HSE06 (relaxed in HSE06) run on an O vacancy holding one H in amorphous InGaZnO4 (cooled at 270 K/ps), 22 sampled sites that can trap electrons, Fermi level at the conduction band minimum (remark: a learned potential made the glass; not checked against measurements) finished: sites stable in the +1 charge state, as a share of all sites = 86 %, sites stable in the -1 charge state, as a share of all sites = 9 %, sites stable in the 0 charge state, as a share of all sites = 5 %
DD-PBE0 run on O vacancy filled by one H in amorphous In-Ga-Zn oxide, In:Ga:Zn atomic ratio 1:1:2, 24 sampled sites that can trap electrons, Fermi level at the conduction band minimum (remark: a learned potential made the glass; not checked against measurements) finished: sites stable in the +1 charge state, as a share of all sites = 71 %, sites stable in the -1 charge state, as a share of all sites = 29 %
HSE run on H_i in amorphous In2O3, 28 sampled sites that can trap electrons, Fermi level at the conduction band minimum (remark: a learned potential made the glass) finished: sites stable in the +1 charge state, as a share of all sites = 100 %
HSE06 (relaxed in HSE06) run on interstitial H in amorphous In-Ga-Zn oxide (In:Ga:Zn = 1:3:6), 31 sampled sites that can trap electrons, Fermi level at the conduction band minimum (remark: a learned potential made the glass) finished: sites stable in the +1 charge state, as a share of all sites = 97 %, sites stable in the -1 charge state, as a share of all sites = 3 %
HSE run on an O vacancy holding one H in amorphous In-Ga oxide (In:Ga = 1:2), 24 sampled sites that can trap electrons, Fermi level at the conduction band minimum (remark: a learned potential made the glass; not checked against measurements) finished: sites stable in the +1 charge state, as a share of all sites = 100 %
HISS run on interstitial H in amorphous In-Ga-Zn-O with an In:Ga:Zn atomic ratio of 3:2:1, 32 sampled sites that can trap electrons, Fermi level at the conduction band minimum (remark: a learned potential made the glass) finished: sites stable in the +1 charge state, as a share of all sites = 100 %
HISS run on interstitial H in amorphous In-Ga-Zn-O with an In:Ga:Zn atomic ratio of 1:4:1, 32 sampled sites that can trap electrons, Fermi level at the conduction band minimum (remark: a learned potential made the glass) finished: sites stable in the +1 charge state, as a share of all sites = 56 %, sites stable in the -1 charge state, as a share of all sites = 44 %
r²SCAN run on interstitial H in amorphous In-Ga-Zn-O with an In:Ga:Zn atomic ratio of 5:1:3, 24 sampled sites that can trap electrons, Fermi level at the conduction band minimum (remark: a learned potential made the glass) finished: sites stable in the +1 charge state, as a share of all sites = 100 %
HSE06 (relaxed in HSE06) run on interstitial H in amorphous In-Ga-Zn-O with an In:Ga:Zn atomic ratio of 1:2:1, 32 sampled sites that can trap electrons, Fermi level at the conduction band minimum (remark: a learned potential made the glass) finished: sites stable in the +1 charge state, as a share of all sites = 94 %, sites stable in the -1 charge state, as a share of all sites = 6 %
DD-PBE0 run on O vacancy with one H inside, in amorphous GaZnO (cation ratio Ga:Zn = 1:5), 21 sampled sites that can trap electrons, Fermi level at the conduction band minimum (remark: a learned potential made the glass; not checked against measurements) finished: sites stable in the +1 charge state, as a share of all sites = 76 %, sites stable in the -1 charge state, as a share of all sites = 24 %
HISS run on interstitial H in amorphous In-Ga-Zn-O with an In:Ga:Zn atomic ratio of 10:1:1, 28 sampled sites that can trap electrons, Fermi level at the conduction band minimum (remark: a learned potential made the glass) finished: sites stable in the +1 charge state, as a share of all sites = 100 %
DD-PBE0 run on O vacancy filled by one H in amorphous In-Ga-Zn oxide, In:Ga:Zn atomic ratio 2:1:3, 19 sampled sites that can trap electrons, Fermi level at the conduction band minimum (remark: a learned potential made the glass; not checked against measurements) finished: sites stable in the +1 charge state, as a share of all sites = 95 %, sites stable in the -1 charge state, as a share of all sites = 5 %
HISS run on an O vacancy holding one H in amorphous In-Ga-Zn oxide (In:Ga:Zn = 2:3:1), 24 sampled sites that can trap electrons, Fermi level at the conduction band minimum (remark: a learned potential made the glass; not checked against measurements) finished: sites stable in the +1 charge state, as a share of all sites = 88 %, sites stable in the -1 charge state, as a share of all sites = 12 %
r²SCAN run on O vacancy with one H inside, in amorphous InGaO (cation ratio In:Ga = 2:1), 17 sampled sites that can trap electrons, Fermi level at the conduction band minimum (remark: a learned potential made the glass; not checked against measurements) finished: sites stable in the +1 charge state, as a share of all sites = 100 %
HSE run on O vacancy filled by one H in amorphous In-Ga-Zn oxide, In:Ga:Zn atomic ratio 3:1:1, 20 sampled sites that can trap electrons, Fermi level at the conduction band minimum (remark: a learned potential made the glass; not checked against measurements) finished: sites stable in the +1 charge state, as a share of all sites = 100 %
HSE06 (relaxed in HSE06) run on interstitial H in amorphous In-Ga-Zn oxide (In:Ga:Zn = 4:1:1), 24 sampled sites that can trap electrons, Fermi level at the conduction band minimum (remark: a learned potential made the glass) finished: sites stable in the +1 charge state, as a share of all sites = 100 %